DFT results

r²SCAN+D3(BJ)-ATM+SOC run on Mo3ReS6Te2 (space group P1, triclinic), arsenic substituting for sulfur (site 6 of 6), 1 out of 12 finished: density of states within about 0.4 eV of the Fermi level = 0.222 states/eV per atom
HSE06 hybrid DFT run on Sr2Zn3Al4Si (space group P-4m2, tetragonal), neutral antisite silicon on the zinc sublattice (4-fold site), supercell of 30 atoms finished: density of states within about 0.4 eV of the Fermi level = 0.262 states/eV per atom
WC run on Ta4AlSi (space group P4/mcc, tetragonal), neutral tantalum vacancy, supercell of 24 atoms finished: density of states within about 0.4 eV of the Fermi level = 0.588 states/eV per atom
r2SCAN meta-GGA run on Pd2Cu3 (space group C2/m, monoclinic), nickel substituting for palladium, 1 out of 12 finished: density of states within about 0.4 eV of the Fermi level = 0.434 states/eV per atom
M06-SX run on CaZn2Al2 (space group P4/nmm) finished: density of states within about 0.4 eV of the Fermi level = 0.279 states/eV per atom
HSE06 hybrid DFT run on Y2PdAu3Al4 (space group P-4m2, tetragonal), iron substituting for palladium, 1 out of 4 finished: density of states within about 0.4 eV of the Fermi level = 0.382 states/eV per atom, spin polarisation near the Fermi level = 1.75 %, net spin moment of the cell = 2.846 μB, largest spin moment on one atom = 3.226 μB
DFT-LDA run on cubic Laves phase TaCr2, cobalt substituting for tantalum, 1 out of 8 finished: density of states within about 0.4 eV of the Fermi level = 1.101 states/eV per atom, spin polarisation near the Fermi level = -3.35 %, net spin moment of the cell = 1.115 μB, largest spin moment on one atom = 0.706 μB
HSEsol run on Hf5GaSb3 (space group P63/mcm, hexagonal), bismuth substituting for antimony, 1 out of 12 finished: density of states within about 0.4 eV of the Fermi level = 0.319 states/eV per atom
r²SCAN+SOC run on YZr2Zn9 (space group C2/m, monoclinic), hafnium substituting for zirconium, 1 out of 6 finished: density of states within about 0.4 eV of the Fermi level = 0.618 states/eV per atom
HSE06 hybrid DFT run on Ta5VCo10 (space group Immm, orthorhombic) finished: density of states within about 0.4 eV of the Fermi level = 0.338 states/eV per atom, spin polarisation near the Fermi level = 29.83 %, largest spin moment on one atom = 1.403 μB
DFT (PBEsol) run on LaRu2Ga3 (space group P6/mmm, hexagonal), neutral lanthanum vacancy, supercell of 36 atoms finished: density of states within about 0.4 eV of the Fermi level = 0.775 states/eV per atom
r²SCAN+rVV10 run on W2MoReS8 (space group Imm2, orthorhombic), bismuth substituting for tungsten, 1 out of 4 finished: density of states within about 0.4 eV of the Fermi level = 0.368 states/eV per atom
HSE06 hybrid DFT run on Ti3Ru2Cu (space group P4/mmm, tetragonal), gold substituting for copper, 1 out of 4 finished: density of states within about 0.4 eV of the Fermi level = 0.401 states/eV per atom
r2SCAN meta-GGA run on D019 MoCo3, rhodium substituting for molybdenum, 1 out of 6 finished: density of states within about 0.4 eV of the Fermi level = 0.771 states/eV per atom, spin polarisation near the Fermi level = -4.70 %, net spin moment of the cell = 14.47 μB, largest spin moment on one atom = 1.105 μB
v2-sregTM run on Co3AgCu3 (space group Cm, monoclinic) finished: density of states within about 0.4 eV of the Fermi level = 0.622 states/eV per atom, spin polarisation near the Fermi level = -52.91 %, largest spin moment on one atom = 1.776 μB
DFT (PBEsol) run on V6WSi (space group Pm-3, cubic), neutral silicon vacancy, supercell of 32 atoms finished: density of states within about 0.4 eV of the Fermi level = 1.088 states/eV per atom